{"compound": "InAl2As2Sb", "space_group": "I-4m2", "system": "(100) surface, 8.5 Å film", "method": "HSE03", "ionization energy [eV]": 5.23}
{"compound": "Pb6Sn2Te5S3", "space_group": "Cm", "method": "PET-MAD-S 1.6 (machine-learned potential)", "remark": "doubtful: the cell and its end members may not have kept one structure", "energy of mixing from Pb3SnS4 and Pb3SnTe4 in the R-3m structure [meV/atom]": 38.20}
{"compound": "In4Al3As6Sb", "space_group": "Cm", "system": "Zn substituting for In (site 1 of 4), 1 in 12", "method": "DFT-HSE06", "theoretical widest gap near the Fermi level [eV]": 0.847, "theoretical gap between filled and empty levels [eV]": 0.000}
{"compound": "(11-20)-oriented hexagonal CaAuAs surface", "space_group": "P-6m2", "system": "10.8 Å thick film", "method": "DFT-HSE06", "remark": "doubtful: it includes the strain energy of another functional's geometry", "surface energy [J/m2]": 0.81}
{"compound": "monoclinic NbWMo", "space_group": "C2/m", "method": "HLE17", "density of states within about 0.2 eV of the Fermi level [states/eV per atom]": 0.538}
{"compound": "monoclinic YGa3", "space_group": "C2/m", "system": "neutral Y_Ga defect (10-fold site), 36-atom supercell", "method": "DFT-r2SCAN", "density of states within about 0.4 eV of the Fermi level [states/eV per atom]": 0.341}
{"compound": "ScSbSe2Te", "system": "S_Te defect (next to 3 Sb) in a sheet, sublattice concentration 1/6", "method": "HSE12s", "theoretical widest gap near the Fermi level [eV]": 1.424, "theoretical gap between filled and empty levels [eV]": 1.424}
{"compound": "monoclinic ordered Zr2FePtSb0.5As1.5", "space_group": "C2", "method": "DFT-r2SCAN", "theoretical band gap [eV]": 1.10}
{"compound": "(11-20)-oriented rhombohedral SrNiCu2 surface", "space_group": "R3m", "system": "6.2 Å thick film", "method": "DFT-HSE06", "work function [eV]": 3.31}
{"compound": "tetragonal Pd12CuIn3", "space_group": "P4/mmm", "system": "Cd_In defect (site 1 of 2), sublattice concentration 1/6", "method": "DFT-r2SCAN", "density of states within about 0.4 eV of the Fermi level [states/eV per atom]": 0.775}
{"compound": "orthorhombic Sr3MgPd3", "space_group": "Cmcm", "method": "DFT-PBEsol", "density of states within about 0.4 eV of the Fermi level [states/eV per atom]": 0.438, "shear modulus (Hill average) [GPa]": 22.67, "Young's modulus (Hill average) [GPa]": 58.79, "Poisson's ratio (Hill average)": 0.297, "longitudinal speed of sound in a polycrystal [km/s]": 3.714, "transverse speed of sound in a polycrystal [km/s]": 1.997}
{"compound": "cubic AcSCl", "space_group": "F-43m", "method": "DFT-r2SCAN", "lattice constant a [Å]": 7.060}
{"compound": "orthorhombic TiVO4", "space_group": "Pmc21", "method": "SevenNet-0 (machine-learned potential)", "volume [Å³/atom]": 16.9}
{"compound": "monoclinic NaVO2F2", "space_group": "P21", "system": "Ta_V defect, sublattice concentration 1/4", "method": "DFT-PBEsol", "substitution energy [eV]": -1.66}
{"compound": "Cd6HgS4Se3", "space_group": "R3m", "system": "neutral Hg-on-S antisite (site 1 of 4), 42-atom cell, from the pure elements", "method": "MS0", "remark": "doubtful: it includes the strain energy of another functional's geometry", "defect formation energy [eV]": 3.38}
{"compound": "tetragonal ordered ZnSe0.75Te0.25", "space_group": "I-42m", "method": "DFT-PBEsol", "mean electron mass [m_e]": 0.09}